DFT results

HSE06 ΔSCF on r2SCAN+rVV10 geometries gives an F atom (bonded to Cl) of intact adsorbed ClF3 on hydroxylated monoclinic ZrO2(-111), with 4.5 bridging OH per nm² (coverage 0.75 per nm²) (remark: not checked against measurements; at best metastable, as a reacted form is lower; less sure, as electrons probably drifted into a level that the hole pulls down) a F 1s core-level shift relative to F bonded to Cl in gas-phase ClF$_3$ (heavy-atom neighbor at 1.61 Å) of -6.32 eV. PBEsol ΔSCF on r2SCAN+rVV10 geometries predicts that an F atom (bonded to Hf of the surface; F-surface Hf 1.97 Å) of reacted NF3 (split into NO (with O from the slab, on O) and 3 × F (on Hf)) on hydroxylated (001) surface of monoclinic HfO$_2$ with 7.6 bridging OH groups per nm² (coverage 0.95 per nm²) (remark: not checked against measurements; other products may be lower) has a F 1s XPS chemical shift referenced to the F atom bonded to N in the free NF$_3$ molecule of -6.12 eV. PBEsol ΔSCF on r2SCAN+rVV10 geometries predicts that an F atom (bonded to W; one of 6 alike) of intact adsorbed WF6 on amorphous Si3N4 with 4.3 F and 4.3 NH per nm² (coverage 0.86 per nm²) (remark: not checked against measurements; one small patch, and a learned potential made the glass; the surface is metastable, as it has a lower form; at best metastable, as a reacted form is lower; less sure, as electrons probably drifted into a level that the hole pulls down) has a F 1s XPS chemical shift referenced to the F atom bonded to W in the free WF$_6$ molecule of -2.95 eV. PBEsol ΔSCF on r2SCAN+rVV10 geometries gives an F atom (in a molecule with no bond to the surface; bonded to Cl) of intact adsorbed ClF3 on hydroxylated α-Al$_2$O$_3$(0001) termination with 15.3 μ-OH/nm² (coverage 0.73 per nm²) (remark: not checked against measurements; less sure, as electrons probably drifted into a level that the hole pulls down; a charge-transfer final state, so the main line may lie higher) a F 1s core-level shift relative to F bonded to Cl in gas-phase ClF$_3$ (heavy-atom neighbor at 1.61 Å) of -5.18 eV.